When Si3N4 (Fd-3m) is measured, a = 7.8 Å (γ, powder, X-ray diffraction) and the density is 3.93 g/cm³ (cubic spinel, approximate, high-pressure phase metastable at ambient pressure). We ran GGA-PBEsol on gamma-Si₃N₄ in Fd3̄m, No. 227 and found that its lattice parameter along the a axis is 7.744 angstrom, its mass per unit volume is 4.013 g cm⁻³, its nearest-neighbor distance averaged over all atoms is 1.806 angstrom and its shortest interatomic distance involving Si is 1.776 angstrom.